Calculated properties

r2SCAN run on CuBe2 in Fddd, #70 finished: density = 4.96 g/cm³, energy above competing phases = 126 meV/atom, cohesive energy = 3.85 eV/atom, states at Fermi level = 0.19 per eV per atom
r2SCAN run on K3Ta3O6(BO3)2 in P-62m, #189 finished: density = 5.54 g/cm³, energy above competing phases = -16 meV/atom, cohesive energy = 6.51 eV/atom; vs measured: density 5.61 g/cm³ (single crystal, measured density)
r2SCAN run on In2(CN2)3 in R-3c finished: density = 3.75 g/cm³, energy above competing phases = -2 meV/atom, cohesive energy = 5.17 eV/atom
r2SCAN run on Ca5Cd2 in Ibam finished: density = 3.00 g/cm³, energy above competing phases = 22 meV/atom, cohesive energy = 1.99 eV/atom, states at Fermi level = 1.03 per eV per atom
r2SCAN run on Sc3Bi2Se in Immm, #71 finished: density = 7.03 g/cm³, energy above competing phases = 50 meV/atom, cohesive energy = 4.32 eV/atom, states at Fermi level = 0.42 per eV per atom
r2SCAN run on Cu2InAlS4 in I-4 finished: density = 4.18 g/cm³, energy above competing phases = 5 meV/atom, cohesive energy = 4.00 eV/atom
HSE06 run on BaDy2S4 in I41/amd finished: density = 5.04 g/cm³, energy above competing phases = 102 meV/atom; vs measured: BaDy2S4 (CaFe2O4 type, Pnma): density 5.48 g/cm³ (X-ray density)
vdW-DF3-opt2 run on 2H-SnS2 finished: density = 4.43 g/cm³, energy above competing phases = -35 meV/atom; vs measured: density 4.5 g/cm³ (berndtite, synthetic)
r2SCAN+rVV10 run on ZnScGaO4 in P4322, #95 finished: density = 5.27 g/cm³, energy above competing phases = 43 meV/atom, cohesive energy = 5.53 eV/atom
r2SCAN run on hemimorphite (Zn4Si2O7(OH)2·H2O) finished: density = 3.48 g/cm³, energy above competing phases = 14 meV/atom, cohesive energy = 4.53 eV/atom; vs measured: density 3.45 g/cm³ (hemimorphite, mineral specific gravity)
r2SCAN+rVV10 run on K2Pd3S4 in Fddd, #70 finished: density = 4.27 g/cm³, energy above competing phases = -13 meV/atom, cohesive energy = 3.87 eV/atom
r2SCAN run on Rh3CuAl2 in P-3m1, #164 finished: density = 9.08 g/cm³, energy above competing phases = 5 meV/atom, cohesive energy = 5.37 eV/atom, states at Fermi level = 0.44 per eV per atom
r2SCAN run on La2SnTe in C2/c finished: density = 6.13 g/cm³, energy above competing phases = 4 meV/atom, cohesive energy = 4.78 eV/atom, states at Fermi level = 0.15 per eV per atom
optB86b-vdW run on 2Ha-TaSe2 finished: density = 8.43 g/cm³, energy above competing phases = 5 meV/atom, states at Fermi level = 0.93 per eV per atom; vs measured: density 8.66 g/cm³ (2H)
r2SCAN run on Ta3Mo in Fm-3m finished: density = 15.35 g/cm³, energy above competing phases = 57 meV/atom, cohesive energy = 7.39 eV/atom, states at Fermi level = 1.01 per eV per atom
r2SCAN+rVV10 run on AgZn2GaSe4 in I-42m, #121 finished: density = 5.52 g/cm³, energy above competing phases = 9 meV/atom, cohesive energy = 3.20 eV/atom
r2SCAN run on La6Rh3Pd in P21/m, #11 finished: density = 7.10 g/cm³, energy above competing phases = 21 meV/atom, cohesive energy = 5.08 eV/atom, states at Fermi level = 0.76 per eV per atom
r2SCAN run on YTa2Al4 in I4/mmm, #139 finished: density = 7.23 g/cm³, energy above competing phases = 6 meV/atom, cohesive energy = 5.34 eV/atom, states at Fermi level = 0.38 per eV per atom
r2SCAN run on CsCl-type MnNi finished: density = 7.58 g/cm³, energy above competing phases = -66 meV/atom, cohesive energy = 4.22 eV/atom, states at Fermi level = 0.50 per eV per atom
r2SCAN+U run on CrVO4-type GaPO4 finished: density = 4.43 g/cm³, energy above competing phases = 29 meV/atom; vs measured: GaPO4 (α-quartz homeotype, P3121): density 3.57 g/cm³ (single crystal, 298 K)
r2SCAN run on Y2Fe12Co5 in R-3m, #166 finished: density = 7.40 g/cm³, energy above competing phases = 87 meV/atom, cohesive energy = 4.67 eV/atom, states at Fermi level = 0.66 per eV per atom
r2SCAN run on Ni5Ru2 in C2/c, #15 finished: density = 10.26 g/cm³, energy above competing phases = 127 meV/atom, cohesive energy = 5.00 eV/atom, states at Fermi level = 1.52 per eV per atom
HSE06+D3 run on AgSb4Te7 in P-3m1, #164 finished: density = 7.16 g/cm³, energy above competing phases = 6 meV/atom
r2SCAN run on InHf3N2 in P63/mmc, #194 finished: density = 12.56 g/cm³, energy above competing phases = 27 meV/atom, cohesive energy = 6.60 eV/atom, states at Fermi level = 0.39 per eV per atom